Calculations on Sr at infinite dilution in platinum (Pt) (Fm-3m) with r2SCAN (remark: it replaces Pt) yield a heat of solution with respect to the pure elemental solute of -0.35 eV, a solution energy E_sol at solute saturation of 3.25 eV, a solute relaxation volume of 10.4 Å³ per solute atom and a vacancy–solute binding energy at the most strongly binding neighbor site of 0.49 eV.